Computed values

Q: What does PBEsol+U give for K₆Fe₂O₅ in Cm (+0.8% uniaxial strain parallel to [001]) (remark: doubtful: the result may owe much to the strain of another method's geometry)?
A: The largest spin moment on one atom is 3.584 μB.

Task: estimate the DFT-HSE06 result for UIrGa₅ in P4/mmm.
Answer: largest spin moment on one atom 2.357 μB

Task: estimate the PBEsol+SOC result for BaFeSbO₆ in P312.
Answer: largest spin moment on one atom 2.272 μB and largest orbital moment on one atom, in size 0.002 μB

Q: What does DFT-r2SCAN give for alpha-BFO?
A: The largest spin moment on one atom is 3.881 μB.
When it is measured, the ordered moment is 3.8 μB (for Fe, approximate).